r²SCAN run on wurtzite Ga0.75Sc0.25N with B on 16.7% of the cation sites, stress-free, one quasi-random Ga28Sc12B8N48 cell, lowest unconstrained path found for polarization reversal in 48 formula units (remark: not checked against measurements) finished: polarisation switching barrier = 30.3 meV per formula unit